Calculated properties

- tetragonal (P42/nmc) Hf0.5Zr0.5O2 with Ce on 25% of the cation sites, stress-free, one quasi-random Hf12Zr12Ce8O64 cell: r2SCAN+rVV10 (remark: not checked against measurements; the tetragonal cell is distorted, and is tetragonal only on average) mean optical dielectric constant 5.46
- AlFe (space group Pm-3m, #221), glide by [001] on the (100) slip plane: RPBE on r2SCAN geometries (remark: not checked against measurements) unstable stacking fault energy γ_usf with relaxation only normal to the slip plane 2092 mJ/m²
- isolated system of one neutral nickel atom and one neutral krypton atom, lowest-energy electronic solution found, vs. two non-interacting atoms: scalar-relativistic Hartree-Fock (remark: not checked against measurements) interaction potential at an internuclear distance of 1.2 Å 46.43 eV, interaction potential at an internuclear distance of 1.3 Å 31.62 eV, interaction potential at an internuclear distance of 1.4 Å 22.13 eV, interaction potential at an internuclear distance of 1.5 Å 15.66 eV, interaction potential at an internuclear distance of 1.6 Å 11.05 eV, interaction potential at an internuclear distance of 1.8 Å 6.025 eV
- Ta-doped SnO2 (P42/mnm, 4.17% of Sn sites substituted, 1.1×10²¹ cm⁻³), without spin-orbit coupling, periodic arrangement of neutral dopant atoms, undoped bulk r2SCAN cell dimensions: TASK on r2SCAN geometries (remark: the same calculation in HSE06 missed its lab check; the Fermi level is uncertain) Fermi energy referenced to the VBM 3.925 eV, upward shift of the absorption onset energy 1.467 eV